Simulation summary

| Crystal | Symmetry | Case | Functional | Remark | Result |
|---|---|---|---|---|---|
| a-InGaZnO$_4$ at a low density of 4.75 g/cm³ | - | O atom (neighbours Zn at 1.95 Å (which has 3 O), Zn at 2.09 Å (3 O), In at 2.15 Å (5 O), In at 2.18 Å (5 O); 2.77 Å from the defect) at an O vacancy holding one H (charge -1; as H on metal; the missing O was bonded to 1 In and 3 Zn; nearest metals Zn at 1.7 Å, In at 2.0 Å, Zn at 2.3 Å, Zn at 3.1 Å and Zn at 3.2 Å) | LAK on r²SCAN geometries | such values missed their lab check; a learned potential made the glass; it may ionize in a larger cell; metals trap two of the electrons, and in HSE06 such forms are almost never as stable as charge +1; the sign means little, as η is near 1 | electric quadrupole coupling constant C_Q of the O-17 nucleus -1.89 MHz; η$_Q$ 0.94 |
| supported Au_4 cluster on θ-TaN(0001) terminated by a complete NH layer at the next N positions | - | adsorption only, no surface reaction | PBEsol | the same calculation in r2SCAN+rVV10 missed its lab check; a larger cell may hold a lower, longer shape; an idealized termination | energy of the heaped or upright form less the flat-lying form -0.52 eV |
| SiMe3(NEt2) adsorbed on bare Ru(0001) | - | adsorbed as the whole molecule, 0.99 per square nanometre | vdW-DF2 | the same calculation in r2SCAN+rVV10 missed its lab check | E$_{slab}$+ads − E$_{slab}$ − E$_{ads}$,free -0.67 eV |
| wurtzite gallium nitride | - | H interstitial defect, net magnetization 1 μB (q = 0), 0 μB (q = -1) | HISS | one charge is never the lowest (negative U); such barriers missed their lab check, and real ones can be far lower | classical electron capture barrier at charge 0 from the configuration coordinate diagram 0.04 eV; E$_b$ (Marcus), electron capture, q = 0 0.06 eV; classical barrier to hole trapping by the defect in charge state -1, from configuration-coordinate curves 0.86 eV; ΔE$_b$ for h⁺ capture (Marcus), initial charge state -1 0.36 eV |
| gas-phase CClBrI$_2$ fragmenting into CBrI$_2$ and atomic chlorine | - | - | CCSD(T)//ωB97X-D3(BJ) | not checked against measurements | bond dissociation energy at 0 K 2.80 eV |
| breaking of the silicon-silicon bond in Si(OH)$_3$-SiH$_3$ (a molecular model of silicon) by NH$_3$ under aqueous conditions | - | 3 extra explicit H2O, [etchant] = 1 M, associative alternative to the lowest pathway found | DLPNO-CCSD(T)/CBS//B3LYP-D4 plus ωB97M-V/SMD solvation | this method missed its lab check | Gibbs energy of activation at 25 °C taken as the largest increase from the reactants or any preceding minimum 108.2 kJ mol⁻¹ |
| Al/F co-doped SrTiO$_3$ perovskite (1 Al replacing Ti and 1 F replacing O per 8 f.u.) | - | lowest-energy configuration found, zero stress, space group P1, pseudocubic axes a ≤ b ≤ c, single-domain response at 0 K and constant strain | PBEsol | the same calculation in r2SCAN+rVV10 missed its lab check; the cell is polar, so this may be a frozen ferroelectric's response; its symmetry isn't settled; omits the quantum motion that keeps real SrTiO3 non-polar | secant permittivity along a between ±1 MV/cm 142; field-induced polarization along a at 1 MV/cm (stiffer sense) 11.20 μC/cm²; capacitive energy density at an a-axis electric field of 1 MV/cm with the stiffer polarity 4.54 J/cm³; ΔP$_a$ at E = 1 MV/cm (softer polarity) 13.76 μC/cm²; energy storage density at 1 MV/cm along the a axis, in the softer sense 5.13 J/cm³ |
| amorphous SiBCN network in which 8% of the atoms are hydrogen (simulation cell Si$_{28}$B$_{24}$N$_{54}$C$_8$H$_{10}$) | - | reaction B-N + HF → B-F + H-N of one molecule with one B-N bond, at one 1.45 Å bond picked for a low transition state and for a low product, with the attacked B bonded to 3 N, and the leaving N to 1 H and 2 B at angles of 104° and 118° to the bond, in the product | r²SCAN+rVV10 | the glass is a bond-switching model; the attacked bond doesn't fully break | distance between the attacked B and the leaving N 1.59 Å; distance from the molecule-derived F to the attacked B site 1.43 Å; distance between the F of the molecule and the transferred H 2.54 Å; separation between the departing nitrogen and the hydrogen being transferred 1.03 Å |
| Gd-doped antipolar orthorhombic Pbca Hf$_{0.5}$Zr$_{0.5}$O$_2$ with 6.25% Gd on the cation sites and 1.56% charge-compensating O vacancies on the O sites | - | 0% biaxial strain relative to the polar phase's (111) plane, lowest-energy orientation for this phase, one Hf$_{15}$Zr$_{15}$Gd$_2$O$_{63}$ SQS cell | PBEsol | not checked against measurements; 4f levels left out | calculated band gap E$_g$ (counting any defect levels) 3.53 eV |
| gaseous C3F6⁺ | - | doublet, cation of: hexafluoropropene | ωB97X-D3(BJ) | - | lowest Hirshfeld spin population on a single C atom 0.02; maximum Hirshfeld net spin (α − β) at any one carbon centre 0.40 |
| gaseous Ru(C2H4)(CO) | - | name: carbonyl(ethylene)ruthenium | r²SCAN-D4//ωB97X-D3(BJ) | a ground state's spin is unsure | singlet–triplet electronic energy gap (E$_T$ − E$_S$) 0.19 eV |
| amorphous In-Ga-Zn-O (In:Ga:Zn = 4:1:1) | - | O atom (bonded to 3 In and 1 Zn; 3.94 Å from the defect) at an O vacancy holding two H (charge 0; as two H on metals; the missing O was bonded to 4 In; nearest metals In at 2.2 Å, In at 2.2 Å, In at 2.2 Å, In at 2.3 Å and In at 3.7 Å) | HSE06 on r²SCAN geometries | such values missed their lab check; a learned potential made the glass; includes a lasting rearrangement of the glass | electric quadrupole coupling constant C_Q of the O-17 nucleus -2.64 MHz |
| reaction Ni(iPr-dad)* → Ni* + iPr-dad* on Si-terminated NiSi2(111) | - | iPr-dad: 1,4-diisopropyl-1,4-diazabutadiene | optB88-vdW//rev-vdW-DF2 | this method puts whole depositions too far uphill | ΔE$_r$ (each adsorbed species calculated separately) -0.37 eV |
| carbon (C) | Fd-3m | complex of a H interstitial defect and a H interstitial defect, charge 0, atom: C with 1 H at 1.02 Å and 3 C at 1.50 Å, 1.0 Å from the defect | HSE06 ΔSCF on r²SCAN geometries | such values missed their lab check; it made C-H's shift too negative | E$_B$(C 1s) − E$_B$(C 1s, perfect crystal) -1.48 eV |
| beta-gallium oxide | C2/m | S-for-O substitution, 0 charge state, on the oxygen site with 3 gallium neighbors between 1.84 and 1.94 Å | r2SCAN | - | net Bader charge of one gallium atom located 2.2 Å from the centre of the defect 1.77 e; 2-atom average of the Ga net atomic charge (Bader) at 2.3 Å from the defect center 1.90 e; 4-atom average of the O net atomic charge (Bader) at 2.8 Å from the defect center -1.30 e; net Bader charge of one oxygen atom located 2.9 Å from the centre of the defect -1.31 e; 2-atom average of the Ga net atomic charge (Bader) at 2.9 Å from the defect center 1.91 e; 3-atom average of the O net atomic charge (Bader) at 3.1 Å from the defect center -1.30 e |
| Pca2₁ HfO$_2$ with 3.12% Mg on cation sites, compensated by vacancies on 1.56% of O sites | - | (111) film, in-plane biaxial strain 0%, a single quasi-random Hf$_{31}$MgO$_{63}$ configuration | r²SCAN+rVV10 | - | effective coordination number of Mg 5.6; average bond distance of Mg to its bonded neighbors 2.105 Å; effective coordination number of Hf 6.7; average bond distance of Hf to its bonded neighbors 2.128 Å; effective coordination number of O 3.4; average bond distance of O to its bonded neighbors 2.127 Å |